Calculated properties

Within PBE0-D3(BJ)/SMD//B3LYP-D4, the aqueous cleavage of the Si-N bond of Si(CH3)(OH)2-NHSiH3 (a cluster model of SiCN) by two HF (3 further explicit waters, etchant at 1 mol/L, its parts already together, associative path) (remark: this method missed its lab check) is found to have a reactant-complex free energy at 25 °C, referenced to the free reactants of 14.5 kJ/mol, a Gibbs energy of activation Δ‡G for TS1 measured from the isolated reactants (formation of the Si-F bond, 25 °C) of 43.0 kJ/mol, a ΔG(INT) vs. separated reactants (adduct, 25 °C) of 4.9 kJ/mol, a ΔG‡(TS2) with respect to the separated reactants for Si–N bond scission at 25 °C of 10.1 kJ/mol and a free energy of the product complex with respect to the isolated reactants at 25 °C of -44.3 kJ/mol.
F⁻ attack on the Si-Si bond of SiF$_3$-SiF$_3$ in aqueous solution (silicon cluster model) (associative pathway, 3 additional explicit waters, etchant concentration 1 mol/L) was studied in LC-ωPBE-D3(BJ)/SMD//B3LYP-D4 (remark: this method missed its lab check), where its reactant-complex free energy at 25 °C, referenced to the free reactants equals 17.7 kJ/mol, its relative Gibbs energy of intermediate 1 (adduct, 25 °C, separated reactants = 0) equals -45.3 kJ/mol, its ΔG(TS2) vs. separated reactants (Si–F formation, 3 H transfers, 25 °C) equals -25.8 kJ/mol, its ΔG(IM2) relative to isolated reactants (adduct, T = 25 °C) equals -69.4 kJ/mol, its TS3 Gibbs energy relative to the reactant asymptote, Si-Si bond rupture, 25 °C equals -5.3 kJ/mol and its Gibbs free energy of intermediate 3 (bond cleaved, new group on the central atom) relative to the separated reactants at 25 °C equals -20.7 kJ/mol.